Computed values

Calculations on the gas-phase ion-pair formation e⁻ + MeSH → CH3⁺ + SH⁻ + e⁻ (parent molecule: methanethiol) with B2GP-PLYP-D3(BJ)//ωB97X-D3(BJ) (remark: not checked against measurements) yield a thermochemical onset at 0 K of 10.62 eV. With B2GP-PLYP-D3(BJ)//ωB97X-D3(BJ), we obtain for dissociative electron capture by gaseous TeBr(NH2) to give Te(NH2) + Br⁻ (remark: not checked against measurements) a thermochemical onset at 0 K of -0.99 eV. Calculations on the gas-phase dissociative electron attachment e⁻ + InMe(iPr) → InMe⁻ + iPr with CCSD(T)//ωB97X-D3(BJ) (remark: not checked against measurements) yield a thermochemical onset at 0 K of 0.56 eV. With B2GP-PLYP-D3(BJ)//ωB97X-D3(BJ), we obtain for the gas-phase ion-pair dissociation e⁻ + SiOCl2 → SiCl2⁺ + O⁻ + e⁻ (remark: not checked against measurements) a thermochemical onset at 0 K of 13.59 eV. Calculations on the gas-phase dissociative ionization e⁻ + Hacac → CH3CCHC(O)CH3⁺ + OH + 2 e⁻ (parent molecule: acetylacetone (enol)) with PBE0-D3(BJ)//ωB97X-D3(BJ) yield a thermochemical onset at 0 K of 12.61 eV. Calculations on the gas-phase dissociative electron attachment e⁻ + SnF4(SMe2) → SnF4⁻ + Me2S with ωB97M-V//ωB97X-D3(BJ) (remark: not checked against measurements) yield a thermochemical onset at 0 K of -1.49 eV. Calculations on the gas-phase ion-pair dissociation e⁻ + InF2(OH) → InF(OH)⁺ + F⁻ + e⁻ with B2GP-PLYP-D3(BJ)//ωB97X-D3(BJ) (remark: not checked against measurements) yield a thermochemical onset at 0 K of 9.40 eV. Calculations on the EI fragmentation C5F10O + e⁻ → [CF3]⁺ + (CF3)2CFCO + 2e⁻ (gas phase) (parent molecule: perfluoro(3-methyl-2-butanone)) with B2GP-PLYP-D3(BJ)//ωB97X-D3(BJ) (remark: this method's mean absolute error is over its lab check's limit) yield a thermochemical onset at 0 K of 12.39 eV. Calculations on the gas-phase reaction e + Zr(SiH3)Cl3 → Zr(SiH3)Cl2⁺ + Cl + 2e with rearrangement of the fragment ion with B2GP-PLYP-D3(BJ)//ωB97X-D3(BJ) (remark: not checked against measurements) yield a thermochemical onset at 0 K of 12.19 eV. With CCSD(T)//ωB97X-D3(BJ), we obtain for the gas-phase dissociative ionization e⁻ + BF → B + F⁺ + 2 e⁻ (remark: not checked against measurements) a thermochemical onset at 0 K of 25.08 eV. Calculations on e + TiCl4(NH3) → NH3 + TiCl4+ + 2e (dissociative ionization, gas phase) with r2SCAN-D4//ωB97X-D3(BJ) (remark: not checked against measurements) yield a thermochemical onset at 0 K of 11.76 eV. With B2GP-PLYP-D3(BJ)//ωB97X-D3(BJ), we obtain for the polar dissociation SnH2I + e⁻ → I⁻ + SnH2⁺ (weakly associated fragments) + e⁻ in the gas phase (remark: not checked against measurements) a thermochemical onset at 0 K of 6.46 eV. With PBE0-D3(BJ)//ωB97X-D3(BJ), we obtain for the AsH⁺ + O + 2e⁻ channel in electron ionization of gaseous As(O)H (remark: not checked against measurements) a thermochemical onset at 0 K of 14.04 eV. Calculations on the gas-phase dissociative ionization e⁻ + InMe(OSiMe3) → In(OSiMe3) + CH3⁺ + 2 e⁻ with r2SCAN-D4//ωB97X-D3(BJ) (remark: not checked against measurements) yield a thermochemical onset at 0 K of 10.69 eV. Calculations on the gas-phase dissociative ionization e⁻ + SiPhCl3 → SiCl3 + Ph⁺ + 2 e⁻ with r2SCAN-D4//ωB97X-D3(BJ) (remark: not checked against measurements) yield a thermochemical onset at 0 K of 12.25 eV. Calculations on the gas-phase ion-pair formation e⁻ + AlMe3(NHMe2) → AlMe3⁻ + HNMe2⁺ + e⁻ with PBE0-D3(BJ)//ωB97X-D3(BJ) (remark: not checked against measurements) yield a thermochemical onset at 0 K of 9.20 eV.